DFT results

crystal, symmetry, case, theory, remark, energy of NH3's fragments side by side in r2SCAN [eV]
lutetium disilicide (LuSi₂), #191, (101̄1) facet, r2SCAN, "on (10−11), N next to Lu and Si, H to Si", -0.45
Zr₉Mo₄B(101̄0) surface, #194, -, r2SCAN, "on the first side of (10−10), N next to Zr, H to Mo and Zr", -2.38
Na2Ag5Zn5, Pmmm, (001) surface, r2SCAN, "on the NaZn side of (001), N next to Na and Zn, H to Zn", -0.64
SrCu₄Si(110) surface, #65, -, r2SCAN, "on the SrCu side of (110), N next to Sr, H to Cu", -1.64